Calculated properties

barium silver germanide BaAg₂Ge₂ in I4/mmm
functional: MVS
electronic density of states near the Fermi level (within about 0.2 eV): 0.358 states/eV per atom

intermetallic ScTa₂Ga₄ in I4/mmm
functional: MACE-MPA-0 (machine-learned potential)
volume per atom: 17.2 Å^3/atom

ZnGeIn2O5 in P3m1
functional: RPA@r2SCAN
formation energy per atom: -1.36 eV atom⁻¹

intermetallic Ti₅Al in Cmmm, -0.8% biaxial strain in the (001) plane
functional: DFT-PBEsol
strain energy: 1.005 meV per atom
average in-plane normal stress (+ tensile, − compressive): -1.165 GPa

Ag₃Ti₃Hf₃Hg₂Mg in Cmm2, +0.5% uniaxial strain along [010]
functional: PET-OMat-S (machine-learned potential)
volume per atom: 19.5 Å^3/atom

intermetallic Zr₅Ni₂Ag in P4̄m2
functional: SevenNet-0 (machine-learned potential)
bulk modulus: 86 GPa

silver indium aluminum oxide AgInAl₂O₄ in P6̄m2
functional: MACE-MPA-0 (machine-learned potential)
bulk modulus: 145 GPa

Sr4PbSnS6 in C2/m
functional: DFT (r2SCAN)
formation energy per atom: -1.82 eV atom⁻¹

strontium hafnium nickel oxide Sr₂HfNiO₆ in P4/mmm, -2.25% biaxial strain in the (110) plane
functional: MS0
largest atomic spin magnetic moment: 0.668 μB

Sc₂Cu₂YTe₂O₄ in I4/mmm
functional: r2SCAN+D3(BJ)
volume per atom: 16.2 Å^3/atom

Cu₂La₂Ba₂Se₃S₃ in Pm, +4.5% biaxial strain in the (001) plane
functional: DFT-PBEsol
computed minimum direct band gap: 0.999 eV

intermetallic RuNi₄ in Immm
functional: DFT-PBEsol
volume per atom: 11.0 Å^3/atom